Calculated properties

PBEsol ΔSCF on r²SCAN+rVV10 geometries gives an O atom (bonded to H and C; donating an H bond to O) of intact adsorbed acetic acid on bare bixbyite In2O3(111) (coverage 0.56 per nm²) (remark: at best metastable, as a reacted form is lower) a core-level O 1s binding energy (from the vacuum level of the adsorbate-free surface, calibrated to one measured line) of 537.08 eV and a core-level O 1s binding-energy shift (relative to the substrate's own line) of 1.98 eV.
r²SCAN on HSE06 geometries gives the S_Si–Ga_Si complex in Si (charge 0, spin 1/2, about C3v symmetry, nucleus: Si with 4 Si at 2.36 Å, 4.5 Å from the atom with the most spin, mean of 3 alike) (remark: probably depends on the cell's size; the isotropic part lacks core polarization) an isotropic ²⁹Si hyperfine coupling a of -8.65 MHz and an axial ²⁹Si hyperfine coupling b (A∥ = a + 2b) of 0.08 MHz.
r²SCAN+rVV10 predicts that the reaction In(CH3)3(g) → In(CH3)2* + CH3* (dissociative adsorption; In(CH3)2 goes to the P atom and CH3 to the Ga atom) at two bonded surface atoms (bare Ga and bare P) on clean (110) GaP (simulation box cross-sectional area: 1.25 nm2) (remark: its k-points omit Γ, so the gap may be too wide) has a highest occupied level of the slab (before the step, relative to vacuum) of -5.79 eV and a lowest unoccupied level of the slab (before the step, relative to vacuum) of -3.92 eV.
RPBE//r²SCAN+rVV10 gives the reaction SiCl4 → SiCl3* + Cl* (dissociative adsorption) on bare α-Al2O3(0001) (simulation box cross-sectional area: 1.37 nm2) (remark: not checked against measurements) an adsorption energy before reaction (negative if bound) of 0.15 eV, a reaction energy (from the separated reactants to the product) of -1.05 eV and a reaction energy (from the separated reactants to the product, at the best site found) of -0.80 eV.
ωB97X-D3(BJ) gives the reactant complex of the gas-phase protolysis Ta(N(CH3)2)5 + CH3OH → Ta(N(CH3)2)4(CH3O) + HN(CH3)2 (singlet) a H-N distance (bond that the reaction forms) of 2.47 Å and a H-N Mayer bond order (bond that the reaction forms) of 0.00.
r²SCAN+rVV10 gives a surface Ru atom (bonded to 2 H and 9 Ru, and to S of the adsorbate; 0.1 Å above the adsorbate-free surface's top heavy atom; one of 2 alike) beside intact adsorbed SO2 on 1 ML H(fcc)/Ru(0001) (adsorption density 0.99 nm⁻²) (remark: a bond of the surface opens) a bond length Ru-H of 1.83 Å, a shortest bond length Ru-Ru of 2.65 Å, a longest bond length Ru-Ru of 2.75 Å and a bond length Ru-S (to the adsorbate) of 2.29 Å.
harmonic transition-state theory on rev-vdW-DF2 predicts that Si3H8* dissociation to SiH3SiHSiH3* and H* on Mo/Si-terminated t-MoSi2(110) (remark: this method missed its lab check on barriers; it probably has a faster way to split) has a log10 of the reaction probability per collision from the gas (300 °C) of 0.0.
ωB97X-D3(BJ) gives the gas-phase abstraction MoH2(EtCp)2 + OH → MoH2(cyclo[C(CH2CH2)CHCHCHCH])(EtCp) + H2O a Hirshfeld charge on the Mo in the first product of 0.35 e, a O-H distance (new bond in the second product) of 0.96 Å, a O-H Mayer bond order (new bond in the second product) of 1.00 and a Hirshfeld charge on the O in the second product of -0.33 e.
TASK gives a Ga vacancy near the GaN(0001)/Al2SiO5 interface (interface 1 (Al2SiO5 on Ga-polar GaN(0001)), 3.5 Å into the GaN) (remark: one site in one model; a metastable level in HSE06; includes a wider rearrangement of the stack; the same calculation in HSE06 missed its lab check) a transition level above valence band of GaN (+1/0) of 1.46 eV.
CCSD(T)//ωB97X-D3(BJ) predicts that the gas-phase dissociative ionization e⁻ + SbCl3(PMe3) → SbCl3 + PMe3⁺ + 2 e⁻ (remark: not checked against measurements) has a thermochemical threshold energy at 0 K of 8.36 eV.
PBEsol gives the band of the O-H stretch of hydrogen-bonded OH bonded to Si (one mode per cell) at the reacting site before the step O-H* + O-Hf(OMe)3* → (O)2Hf(OMe)2* + MeOH (earlier: Hf(OMe)4 monomer binds at O-H and loses OMe as MeOH) on amorphous SiO2 with a surface OH density of 4.1 nm⁻² (computational cell 1.5 nm² in area) (remark: such values missed their lab check in r2SCAN+rVV10; one small patch, and a learned potential made the glass) a harmonic wavenumber of 2924 cm-1.
r²SCAN+rVV10 gives a surface N atom (bonded to H and 2 Si; 0.3 Å below the adsorbate-free surface's top heavy atom) beside reacted HfCp(NMe2)3 (split into C11H22HfN3 (on N and Si) and H (on N)) on pristine (0001) facet of β-phase Si3N4 (adsorption density 0.67 nm⁻²) (remark: the surface is metastable, as it has a lower form; other products may be lower) a bond length N-H of 1.01 Å, a shortest bond length N-Si of 1.65 Å and a longest bond length N-Si of 1.78 Å.
HSE06 on r²SCAN+rVV10 geometries gives a wurtzite AlN (0001) slab model (space group P63mc, 2 cation layers, no substrate) (2×2 lateral supercell (A = 33 Å²), F⁻ anions added on the positive polar face and H⁺ cations on the negative one, 3 per face) (remark: not checked against measurements) a surface energy (mean of both faces, relative to the crystal and free HF at 0 K) of -0.08 J/m² and an energy relative to the bulk wurtzite (P63mc) phase and free HF at 0 K of -40.8 meV per cation.
RPBE//rev-vdW-DF2 predicts that the elementary step Si3H8* → SiH3SiHSiH3* + H* on the Co/Si-terminated CoSi(100) surface precovered by 3.2 Me-amd nm⁻² (1.56 nm² cell, Me-amd: N,N'-dimethylacetamidinate) (remark: the layer has a lower arrangement that the search missed; the barrier may be far too high, as the path may not begin at the reactant's lowest pose; the clean surface's cell may differ in width; the clean surface's value is doubtful) has an energy of the transition state less that on the clean surface, both relative to the gas of 5.28 eV.
ωB97M-V/SMD//B3LYP-D4 predicts that the aqueous Ga(OH)2(H2O)-AsH2 + HF reaction (Ga–As cleavage, GaAs cluster model) (4 extra explicit H2O, [etchant] = 1 M, incoming ligand coordinates to the metal first) (remark: this method missed its lab check; in ωB97M-V/SMD it lies below a neighboring minimum, so is no barrier from that side; includes the metal's uptake of water; the metal may hold too few waters) has a Gibbs energy of the third transition state relative to the separated reactants (Ga-As breaks, 25 °C) of -2.3 kJ/mol.
r2SCAN gives cubic Al2Sc (Fd-3m) a bulk density of states at the Fermi level of 0.564 states/(eV atom).
LAK on r²SCAN geometries gives an In atom (bonded to 6 O at 2.16 to 2.23 Å) in amorphous In-Zn oxide (In:Zn = 2:1) (defect-free, quenched sample 5) (remark: such values missed their lab check, which had only other elements; a learned potential made the glass) a quadrupole coupling C_Q of ¹¹⁵In of -128 MHz.
PBEsol + non-self-consistent spin-orbit coupling gives a freestanding (111) thin film (t = 0.68 nm) of cubic Pt (Fm-3m) (slab of 3 atomic layers, ordered Cl adlayer (7.5 atoms/nm²) on the top surface) a density of states at the Fermi level (per atom of the conductor) of 1.53 states/(eV atom).
r²SCAN ΔSCF on r²SCAN+rVV10 geometries gives a surface Hf atom (bonded to 6 O, and to O of the adsorbate; 1.8 Å below the adsorbate-free surface's top heavy atom) beside intact adsorbed COS on hydroxylated monoclinic HfO2 (-111) facet with 2.3 terminal OH and 2.3 μ-OH groups per nm² (adsorption density 0.76 nm⁻²) (remark: its lab check passed, but had no case like this; its calibration, in a metal, may not carry over; at best metastable, as a reacted form is lower; less sure for a transition metal in a compound) a core-level Hf 4f7/2 binding energy (from the vacuum level of the adsorbate-free surface, calibrated to one measured line) of 21.60 eV.
optB86b-vdW predicts that a parallel bilayer of H-WTe2 on PtS2 in AbC AbA stacking (stacking listed bottom to top, anions in uppercase, layers strained to a common in-plane lattice constant) (remark: not checked against measurements) has a valence band maximum relative to the vacuum above of -4.866 eV and a conduction band minimum relative to the vacuum above of -4.314 eV.
r²SCAN-D4/SMD//B3LYP-D4 predicts that H3PO4-assisted hydrolysis of the Si–Ge bond in the SiGe cluster model Si(GeH3)2(OH)-GeH3 in aqueous solution (direct mechanism with no adduct intermediate, 3 additional explicit waters, etchant concentration 1 mol/L) (remark: this method missed its lab check; the change with temperature is unreliable; ωB97M-V's barriers for Ge and SiGe are far above those from measured etch rates) has a log10 of the Eyring rate per bond in s⁻¹ (80 °C, 1 mol/L of etchant) of -2.9 and a log10 of the Eyring rate per bond in s⁻¹ (160 °C, 1 mol/L of etchant) of -2.1.
r²SCAN on r²SCAN+rVV10 geometries gives the reaction Se-Se + H2 → Se-H + H-Se of one molecule with one Se-Se bond in a-As2Se3 (single Se–Se bond (2.37 Å) chosen for a low TS energy, attacked Se with 1 Se and 1 As neighbours, leaving Se with 1 Se and 1 As neighbours at an angle of 86° to the bond) (remark: not checked against measurements; a learned potential made the glass) an energy of the molecule beside the bond before it reacts (relative to the free gas and the empty glass) of 0.15 eV.
ωB97M-V/SMD//B3LYP-D4 gives the aqueous cleavage of the Zr-O bond of Zr(OH)3-OZr(OH)3 (a cluster model of ZrO2) by HO2⁻ (keeping its O-O bond) (3 further explicit waters, etchant at 1 mol/L, a path on which the metal first binds the new group) (remark: this method missed its lab check; includes the metal's uptake of water; the metal may hold too few waters; forms with a further bridge, which can be much lower, were left out) an electronic energy of the fourth transition state relative to the separated reactants (Zr-O breaks) of -172.9 kJ/mol and an electronic energy of the product complex relative to the separated reactants of -184.4 kJ/mol.
HSE06 predicts that Cl on O's site in amorphous In-Ga-Zn oxide (In:Ga:Zn = 2:3:1) (at an O site originally bonded to Ga at 1.88 Å, Ga at 2.02 Å, Zn at 2.12 Å, In at 2.22 Å) (remark: a learned potential made the glass; not checked against measurements; one site in one model; includes a lasting rearrangement of the glass) has a reaction energy of filling the O vacancy (negative if favourable) (from ½Cl2, charge 0 when empty and +1 when filled, Fermi level at the conduction band minimum) of -1.87 eV and a reaction energy of filling the O vacancy (negative if favourable) (from ½Cl2, charge +2 when empty and +1 when filled, Fermi level at the conduction band minimum) of -1.42 eV.